## CoNi3GeSi3 (Pm), biaxially strained by +3% in the (010) plane
r2SCAN meta-GGA results
d_max from Ge to its first coordination shell: 2.643 Å
out-of-plane strain ε⊥ for the (010) orientation: -4.880 %

## TaNbC2 (P4/mmm), +1.5% biaxial strain in the (110) plane
SevenNet-l3i5 (machine-learned potential) results
strain energy: 11.12 meV/atom
mean biaxial stress (tension positive): 10.20 GPa

## CaZn2NSb (Pmmm), at 4.5 GPa
SevenNet-0 (machine-learned potential) results
remark: doubtful: it relaxed to a cell whose proportions differ from the given one's by over 8%
average volume per atom: 17.2 Å³/atom

## TiMoSe4 (Imma)
PBE+rVV10L results
average volume per atom: 20.8 Å³/atom